## MgAg₂ZrSe₄ (I4̄, no. 82)
hybrid DFT (HSE06) results
me*: 0.78 mₑ

## Pb2MnWO6 (P21/c)
DFT (r2SCAN) results
remark: not the ground state
me*: 0.80 mₑ

## Ga₃AlO₆ (Cmc2₁, no. 36)
DFT (r2SCAN) results
me*: 0.29 mₑ

## MgLi₂SiS₄ (I4̄2m, no. 121)
DFT (r2SCAN) results
me*: 0.55 mₑ

## Zn₂GaPN₄ (I4̄, no. 82)
DFT (r2SCAN) results
me*: 0.30 mₑ

## Pb4H8N2S2 (C2/c)
r2SCAN+rVV10+SOC results
me*: 0.67 mₑ

## Ir₂BiAsS₂ (P2₁, no. 4)
hybrid DFT (HSE06) results
me*: 0.64 mₑ

## C₁₇H₁₀N₅O₈S₄ (P1̄, no. 2)
optB86b-vdW results
remark: doubtful
me*: 6.79 mₑ

## C₄H₅N₃O₂ (P1, no. 1), P = 2 GPa
BLYP+D3 results
remark: doubtful
me*: 3.14 mₑ

## BaSrTe₂O₈ (P3̄m1, no. 164)
LMBJ results
me*: 0.71 mₑ

## NaLaTi2O6 (P4/mmm)
mBJ results
me*: 0.88 mₑ

## K₂LaReN₄ (I4̄, no. 82)
DFT-PBEsol results
me*: 0.90 mₑ

## CaZnAsI (R3̄m, no. 166), +1.8% shear, axes [11̄00] and [0001]
rev-vdW-DF2 results
me*: 0.12 mₑ

## C₆H₁₂N₃OP (R3m, no. 160)
HSE12s results
me*: 1.02 mₑ

## C₆H₂B₂Br₂Se₄ (P1̄, no. 2), cell parameters taken from C₆H₂B₂Cl₂Se₄
HSE06+D3(BJ) results
remark: doubtful
me*: 1.46 mₑ

## titanium(II) chloride (Fmm2, no. 42), +1% equibiaxial strain in (010)
r2SCAN+rVV10 results
remark: doubtful
me*: 1.24 mₑ

## AlGaS₂Se (Cmc2₁, no. 36), +1.6% equibiaxial strain in (010)
vdW-DF-cx results
me*: 0.43 mₑ

## PbHfN₂ (P4/nmm, no. 129)
HLE17 results
me*: 0.28 mₑ

## magnesium tetraboride (Pnma, no. 62), +3.6% equibiaxial strain in (001), other strain components zero
mBJ results
me*: 0.46 mₑ

## Ba₄SbTe₂F (I4/mmm, no. 139)
DFT-PBEsol results
remark: doubtful: the gap is so narrow that the bands may be inverted
me*: 0.36 mₑ

## C₁₀H₆O₆ (C2/c, no. 15), P = 1.5 GPa
HSE06+D3(BJ) results
me*: 2.61 mₑ

## sulfurous dichloride (P2₁/c, no. 14), P = 2 GPa
HSE06+D3 results
remark: doubtful
me*: 1.96 mₑ

## Li₂HgSiS₂Se₂ (Fmm2, no. 42)
DFT-PBEsol results
me*: 0.20 mₑ

## ZrSn4S4Se6 (P3m1)
r2SCAN+D3(BJ) results
me*: 0.51 mₑ